[LAK on r2SCAN geometries] amorphous InGaZnO4 (cooled at 3 K/ps), O atom (neighbours Zn at 1.95 Å (which has 4 O), Zn at 1.96 Å (4 O), In at 2.07 Å (4 O); 2.32 Å from the defect) at an O vacancy (charge +1; the missing O was bonded to 1 In, 1 Ga and 2 Zn; nearest metals Ga at 1.8 Å, Zn at 1.9 Å, In at 2.5 Å, Zn at 2.8 Å and Ga at 3.6 Å) (remark: not checked against measurements; a learned potential made the glass; it may ionize in a larger cell; this form is never the stable one in HSE06): ¹⁷O isotropic hfcc = -81.0 MHz, principal ¹⁷O HFCC (smallest in magnitude) = -68.0 MHz, intermediate-magnitude ¹⁷O A-tensor principal component = -69.0 MHz, largest-magnitude principal component of the oxygen-17 hyperfine interaction = -106 MHz